crystal & symmetry & system & theory & remark & result \\
\hline
Sc$_3$Ru$_2$Tl & P4/mmm, #123 & - & vdW-DF & - & electronic density of states near the Fermi level (within about 0.4 eV) 0.466 states/eV per atom \\
KAgTe & P6$_3$/mmc, #194 & - & DFT-PBEsol & - & Debye characteristic temperature from elastic data 189.3 K \\
L12 trinickel silicide & - & +2% uniaxial strain along [110] & GFN1-xTB (tight binding) & - & atomic volume 12.7 Å³ per atom \\
Al$_2$BiSe & R-3m, #166 & - & DFT-r2SCAN & - & atomic volume 22.9 Å³ per atom \\
TmLa$_2$O$_4$I & P4/mmm, #123 & - & HSEsol & - & atomic volume 19.0 Å³ per atom \\
ZrAl3-type Pd$_3$In & I4/mmm, #139 & +2% biaxial strain in the (100) plane & OFR2 & doubtful: the average over energy may be far from the value at the Fermi level itself, and can even change the other way & electronic density of states near the Fermi level (within about 0.2 eV) 0.454 states/eV per atom \\
Ti2TaAl3 & Pmmm & - & DFT-HSE06 & - & electronic density of states near the Fermi level (within about 0.2 eV) 0.434 states/eV per atom; G$_{VRH}$ 86.64 GPa; E$_{VRH}$ 214.4 GPa; ν$_{VRH}$ 0.237; longitudinal wave velocity of the polycrystalline aggregate 6.417 km s⁻¹; v$_t$ (polycrystal) 3.765 km s⁻¹ \\
Ba3Zn2As4 & C2/m & - & DFT-PBEsol & - & formation energy -0.88 eV/atom \\
AuSb & Cmcm, #63 & - & DFT-r2SCAN & - & intrinsic resistivity at 300 K 15.7 μΩ cm \\
Ta$_3$Mo$_2$ & R-3m, #166 & - & DFT-PBEsol & - & calculated E$_g$ 0.00 eV \\
SbNbO$_4$ & I4$_1$/a, #88 & - & DFT-PBEsol & - & highest phonon frequency at q = 0 for the cell used in the calculation 747.7 cm⁻¹ \\
YNi2SiP & Fmm2 & - & BLYP & - & electronic density of states near the Fermi level (within about 0.4 eV) 0.520 states/eV per atom \\
Ta$_3$NbRh$_4$In$_2$ & Amm2, #38 & - & PET-OMat-S (machine-learned potential) & - & G$_{VRH}$ 40.19 GPa; E$_{VRH}$ 110.6 GPa; highest phonon frequency at q = 0 for the cell used in the calculation 220.7 cm⁻¹; ΔE$_{mix}$ vs. I4/mmm Ta$_2$Rh$_2$In and I4/mmm Nb$_2$Rh$_2$In -1.444 meV/atom; ν$_{VRH}$ 0.376; longitudinal wave velocity of the polycrystalline aggregate 4.048 km s⁻¹ \\
MgLu$_2$GeO$_6$ & R3, #146 & +2.4% biaxial strain in the (0001) plane & PBEsol+D3(BJ) & - & calculated E$_g$ 3.75 eV \\
InGa$_4$PAs$_4$ & R3m, #160 & -0.75% biaxial strain in the (0001) plane & DFT-HSE06 & - & out-of-plane strain normal to (0001) 0.341 % \\
W5Nb3 & Pm & - & MACE-MPA-0 (machine-learned potential) & - & minimum optical phonon frequency ω$_{min}$ at the Γ point (imaginary modes negative) 67.35 cm⁻¹ \\
Mg$_2$Mn$_2$SiGe & Imma, #74 & - & SevenNet-0 (machine-learned potential) & not the ground state & bulk modulus B$_0$ 65 GPa \\
Cd$_4$ZnSeTe$_4$ & I-4m2, #119 & - & DFT-PBEsol & - & conduction-band effective mass 0.06 m_e \\
La2AlSi & Amm2 & - & TPSS & - & electronic density of states near the Fermi level (within about 0.2 eV) 0.960 states/eV per atom; average v$_F$ 2.497 10⁵ m/s \\
CaLaAu$_4$ & Imm2, #44 & - & DFT-HSE06 & - & electronic density of states near the Fermi level (within about 0.2 eV) 0.498 states/eV per atom \\
Ag$_2$HgGeS$_4$ & I-42m, #121 & -3% biaxial strain in the (001) plane & DFT-HSE06 & - & calculated E$_g$^dir 1.403 eV; energy relative to the unstrained structure 8.361 meV/atom; average of the two in-plane principal stresses (tension taken as positive) -1.962 GPa \\
ordered In0.25Al0.25Ga0.5As & I-4 & - & PBE0 & - & calculated E$_g$ 2.02 eV \\
TaNb$_5$S$_6$ & P-31m, #162 & +2% biaxial strain in the (0001) plane & DFT-HSE06 & - & calculated E$_g$ 0.00 eV \\
MgTi & P-6m2, #187 & - & MACE-MPA-0 (machine-learned potential) & - & formation energy 0.07 eV/atom \\